{"compound": "H-capped GaP(001)-2×2", "system": "neutral S atom on P's site, one H adsorbed on each dimer, 1.18 nm² slab cell", "method": "RPBE//r2SCAN+rVV10", "remark": "r2SCAN+rVV10 missed its lab check", "energy change on moving the solute from the ninth to the seventh atomic layer (negative if favourable) [eV]": -0.06}